First-principles data

With HSE06, we obtain for Al₃PAs₂ in #119 a calculated band gap E_g of 2.1 eV.